First-principles data

WGeAs (C2/m, no. 12) by PBEsol -> formation energy -0.09 eV/atom
Tb2PtAl4Ge2 (I4/mmm) by r2SCAN -> formation energy -0.84 eV/atom